Computed values

PBEsol ΔSCF on r²SCAN+rVV10 geometries predicts that a surface Co atom (bonded to 9 Co, and to O of the adsorbate; 0.2 Å above the adsorbate-free surface's top heavy atom) beside intact adsorbed HCOOH on pristine cobalt (0001) substrate (coverage 1.19 × 10¹⁴ cm⁻²) (remark: its calibration, in a metal, may not carry over; about the mean of a spin-split line) has a Co 2p3/2 binding energy (referenced to the Fermi level, calibrated to one measured line) of 778.22 eV.
r²SCAN ΔSCF on r²SCAN+rVV10 geometries predicts that a surface Co atom (bonded to 7 Si, and to O of the adsorbate; 0.5 Å below the adsorbate-free surface's top heavy atom; one of 2 alike) beside intact adsorbed O3 on adsorbate-free CoSi$_{2}$(111) cut to expose an intact Si-Co-Si sandwich layer (coverage 0.91 × 10¹⁴ cm⁻²) (remark: its lab check passed, but had no case like this; its calibration, in a metal, may not carry over; at best metastable, as a reacted form is lower) has a Co 2p3/2 binding energy (referenced to the Fermi level, calibrated to one measured line) of 778.31 eV.